First-principles data

At the HSE level, Ba2TiO4 (space group Cmcm) shows a computed lowest direct bandgap of 3.66 eV.